crystal; space group; system; method; remark; surface energy σ [J m-2]
ScZrTe; P4/nmm; (001) surface, 7.9 Å film; HISS; doubtful: it includes the strain energy of another functional's geometry; 1.22